Calculated properties

formula  symmetry  system  method  remark  result
BaZnF4  Cmc21  S on F's site, site 4a at 0 0.08 0.55  r2SCAN with HSE06 band edges  further charges may be stable  spectral width of the emission at room temperature (e⁻ capture, initial q = 0) 0.67 eV
iron mononitride(110) surface  F-43m, no. 216  top layer FeN, then FeN, from the bulk band edges  r2SCAN  -  E_vac − E_CBM 4.22 eV
matlockite-type neodymium oxide chloride  -  Nd vacancy  r2SCAN with HSE06 band edges  -  spectral width of the emission at room temperature (e⁻ capture, initial q = -2) 0.61 eV
3R-niobium disulphide  R3m, no. 160  -  r2SCAN+rVV10  -  nearest-neighbour bond length d(Nb–S) 2.48 Å
Sr₂(CN₂)Cl₂  C2/m, no. 12  Si at the N position  HSE06  further charges may be stable  (3+/1+) transition level above the valence band 1.91 eV; (3+/1+) transition level below the conduction band 3.56 eV; (1+/0) donor level above the valence band 2.23 eV; (1+/0) donor level below the conduction band 3.23 eV; (0/1-) acceptor level above the valence band 3.15 eV; (0/1-) acceptor level below the conduction band 2.31 eV
hafnium zirconium nitride (HfZrN₂)  R-3m, no. 166  (10-11) face, top layer Zr, then N  r2SCAN  -  work function Φ 3.37 eV
Mg2GeO4  Pnma  (010) surface, ending in half a plane of Mg over O, from the bulk band edges  r2SCAN  -  valence band maximum below the vacuum level 7.26 eV
iron cobalt germanide (Fe₃Co₄Ge)  P4/mmm, no. 123  (101) face, top layer a half layer of FeGe, then 2 Co  r2SCAN  -  E_surf 2.72 J m-2
barium copper scandium sulfide (BaCuScS₃)  Cmcm, no. 63  Cu on the Ba site, at the allowed chemical potentials that minimize its formation energy  r2SCAN with HSE06 band edges  -  ΔEf(q = 0) with the Fermi energy at the VBM 0.89 eV; ΔEf(q = -1) with the Fermi energy at the VBM 0.92 eV
titanium silicide (Ti₃Si)  P4₂/n, no. 86  (001) face, top layer Ti (out of TiSi), then Si (out of TiSi) and Ti  r2SCAN  -  perpendicular relaxation of the outermost titanium atoms away from the slab's central plane -0.22 Å
CsTaB2O6  Pmn21  Ce on Ta's site, in the growth that favours it most  r2SCAN with HSE06 band edges  -  defect formation energy E^f for a mid-gap Fermi level 1.41 eV
BaHf(PO₄)₂(001) surface  C2/m, no. 12  top layer a half layer of Ba, then O, from the bulk band edges  r2SCAN  -  valence band maximum below the vacuum level 4.66 eV
Cs₃Y(PO₄)₂  P2₁, no. 4  N at the O position, 2a position with (x, y, z) = (0.48, 0.8, 0.21)  r2SCAN with HSE06 band edges  -  number of singly occupied orbitals in the +1 charge state 2; number of singly occupied orbitals in the 0 charge state 1; number of singly occupied orbitals in the -1 charge state 0.00
cesium cobalt chloride (Cs₃CoCl₅)  I4/mcm, no. 140  (100) face, top layer Cs, then 2 Cl, from the bulk band edges  HSE06  -  valence band maximum below the vacuum level 6.61 eV
2H-aluminium nitride  -  Ga at the Al position neighboring S at the N position  HSE06  -  pairing energy for p-type limit, EF = Ev (positive if bound) 0.13 eV; pairing energy for EF = Ev + Eg/2 (positive if bound) 0.13 eV; pairing energy for n-type limit, EF = Ec (positive if bound) 0.55 eV; pairing energy for neutral pair from neutral constituents (positive if bound) 0.24 eV
Sr₇Hf(BO₃)₆  R-3, no. 148  B vacancy  r2SCAN with HSE06 band edges  further charges may be stable  (1-/3-) transition level above the valence band 3.18 eV; (1-/3-) transition level below the conduction band 2.95 eV
TiVO4  P21/c  (11-1) surface, ending in O over TiVO2  r2SCAN+U  -  E_surf 0.63 J m-2
intermetallic Nb₃Au₂(001) surface  I4/mmm, no. 139  top layer Au, then Nb  r2SCAN  -  mean of the two principal surface stresses (tension positive) 3.3 N/m
Ti₈Al₄CO₃(10-10) surface  P-3m1, no. 164  top layer 2 Al (out of Ti₄Al₂), then 4 Ti (out of Ti₄Al₂) and CO₃  r2SCAN  -  mean of the two principal surface stresses (tension positive) 1.4 N/m
α-zinc diphosphide  P4₃2₁2, no. 96  Zn vacancy  r2SCAN with HSE06 band edges  further charges may be stable  spectral width of the emission at room temperature (e⁻ capture, initial q = -1) 0.21 eV
cubic aluminium arsenide  -  C at the As position neighboring C at the As position  r2SCAN  -  pairing energy for C(As)¹⁻ + C(As)¹⁻ ⇌ (C(As)-C(As))²⁻ (positive if bound) -0.61 eV
B2 YIr  Pm-3m  (100) surface, ending in half a plane of Ir over Y  r2SCAN  -  E_surf 1.72 J m-2
Sr₃GeO  Pnma, no. 62  neutral O vacancy, under oxygen-rich conditions  r2SCAN+rVV10  -  defect formation energy 7.09 eV
lithium uranium oxide (Li₄UO₅)  I4/m, no. 87  Ta at the U position  r2SCAN with HSE06 band edges  -  number of singly occupied orbitals in the +1 charge state 0.00; number of singly occupied orbitals in the 0 charge state 1; number of singly occupied orbitals in the -1 charge state 0.00